formula, space group, case, method, remark, "vertical luminescence energy for conduction-band electron capture, initial defect charge +2 [eV]", vertical optical transition energy for electron ionization at q = +1 [eV]
HfZrO4, Pc, "N on O's site, on the O site with 2 Hf + 1 Zr neighbours at a mean 2.11 Å, net spin 1 μB at charge +2 and 0 μB at charge +1, in a metastable form at charge +2", HSE, such energies were too low in their lab check, 2.60, 5.35